G0W0@ωB97X-D3(BJ)//ωB97X-D3(BJ) gives gaseous AuMe(C2H4) (name: (ethylene)(methyl)gold) (remark: not checked against measurements) a binding energy of occupied level 7 counted down from the HOMO, degenerate levels counted once of 13.4 eV, a binding energy of occupied level 8 counted down from the HOMO, degenerate levels counted once of 14.0 eV, a binding energy of occupied level 9 counted down from the HOMO, degenerate levels counted once of 15.9 eV, a binding energy of occupied level 10 counted down from the HOMO, degenerate levels counted once of 17.2 eV, a binding energy of occupied level 11 counted down from the HOMO, degenerate levels counted once of 20.6 eV and a binding energy of occupied level 12 counted down from the HOMO, degenerate levels counted once of 21.0 eV.
G0W0@ωB97X-D3(BJ)//ωB97X-D3(BJ) gives gaseous BMe2(SiCl3) (name: dimethyl(trichlorosilyl)borane) a binding energy of occupied level 7 counted down from the HOMO, degenerate levels counted once of 14.1 eV, a binding energy of occupied level 8 counted down from the HOMO, degenerate levels counted once of 14.6 eV, a binding energy of occupied level 9 counted down from the HOMO, degenerate levels counted once of 14.9 eV, a binding energy of occupied level 10 counted down from the HOMO, degenerate levels counted once of 15.3 eV, a binding energy of occupied level 11 counted down from the HOMO, degenerate levels counted once of 15.8 eV and a binding energy of occupied level 12 counted down from the HOMO, degenerate levels counted once of 17.9 eV.
G0W0@ωB97X-D3(BJ)//ωB97X-D3(BJ) gives gaseous PH2(OtBu) (name: (tert-butoxy)phosphine) a binding energy of occupied level 7 counted down from the HOMO, degenerate levels counted once of 13.6 eV, a binding energy of occupied level 8 counted down from the HOMO, degenerate levels counted once of 13.9 eV, a binding energy of occupied level 9 counted down from the HOMO, degenerate levels counted once of 14.4 eV, a binding energy of occupied level 10 counted down from the HOMO, degenerate levels counted once of 14.8 eV, a binding energy of occupied level 11 counted down from the HOMO, degenerate levels counted once of 15.8 eV and a binding energy of occupied level 12 counted down from the HOMO, degenerate levels counted once of 16.6 eV.
G0W0@ωB97X-D3(BJ)//ωB97X-D3(BJ) predicts that gaseous Cu(allyl) (name: (allyl)copper) (remark: not checked against measurements) has a binding energy of occupied level 7 counted down from the HOMO, degenerate levels counted once of 14.2 eV, a binding energy of occupied level 8 counted down from the HOMO, degenerate levels counted once of 15.4 eV, a binding energy of occupied level 9 counted down from the HOMO, degenerate levels counted once of 18.0 eV, a binding energy of occupied level 10 counted down from the HOMO, degenerate levels counted once of 21.1 eV and a binding energy of occupied level 11 counted down from the HOMO, degenerate levels counted once of 24.3 eV.
G0W0@ωB97X-D3(BJ)//ωB97X-D3(BJ) gives gaseous c-C4H6F2 (name: 1,1-difluorocyclobutane) a binding energy of occupied level 7 counted down from the HOMO, degenerate levels counted once of 15.7 eV, a binding energy of occupied level 8 counted down from the HOMO, degenerate levels counted once of 16.5 eV, a binding energy of occupied level 9 counted down from the HOMO, degenerate levels counted once of 17.3 eV, a binding energy of occupied level 10 counted down from the HOMO, degenerate levels counted once of 17.9 eV, a binding energy of occupied level 11 counted down from the HOMO, degenerate levels counted once of 18.8 eV and a binding energy of occupied level 12 counted down from the HOMO, degenerate levels counted once of 19.9 eV.
G0W0@ωB97X-D3(BJ)//ωB97X-D3(BJ) predicts that gaseous YH(tBu)2 (name: bis(tert-butyl)hydridoyttrium) (remark: not checked against measurements) has a binding energy of occupied level 7 counted down from the HOMO, degenerate levels counted once of 15.0 eV, a binding energy of occupied level 8 counted down from the HOMO, degenerate levels counted once of 15.4 eV, a binding energy of occupied level 9 counted down from the HOMO, degenerate levels counted once of 17.8 eV, a binding energy of occupied level 10 counted down from the HOMO, degenerate levels counted once of 22.1 eV, a binding energy of occupied level 11 counted down from the HOMO, degenerate levels counted once of 22.5 eV and a binding energy of occupied level 12 counted down from the HOMO, degenerate levels counted once of 24.9 eV.
G0W0@ωB97X-D3(BJ)//ωB97X-D3(BJ) gives gaseous ReO2Cl3 (name: trichlorodioxorhenium) (remark: not checked against measurements) a binding energy of occupied level 7 counted down from the HOMO, degenerate levels counted once of 13.6 eV, a binding energy of occupied level 8 counted down from the HOMO, degenerate levels counted once of 13.6 eV, a binding energy of occupied level 9 counted down from the HOMO, degenerate levels counted once of 13.9 eV, a binding energy of occupied level 10 counted down from the HOMO, degenerate levels counted once of 15.3 eV, a binding energy of occupied level 11 counted down from the HOMO, degenerate levels counted once of 15.9 eV and a binding energy of occupied level 12 counted down from the HOMO, degenerate levels counted once of 16.4 eV.
G0W0@ωB97X-D3(BJ)//ωB97X-D3(BJ) gives gaseous RhOBr2 (name: dibromooxorhodium) (remark: not checked against measurements) a binding energy of occupied level 7 counted down from the HOMO, degenerate levels counted once of 11.5 eV, a binding energy of occupied level 8 counted down from the HOMO, degenerate levels counted once of 11.8 eV, a binding energy of occupied level 9 counted down from the HOMO, degenerate levels counted once of 12.0 eV, a binding energy of occupied level 10 counted down from the HOMO, degenerate levels counted once of 12.4 eV, a binding energy of occupied level 11 counted down from the HOMO, degenerate levels counted once of 12.7 eV and a binding energy of occupied level 12 counted down from the HOMO, degenerate levels counted once of 12.9 eV.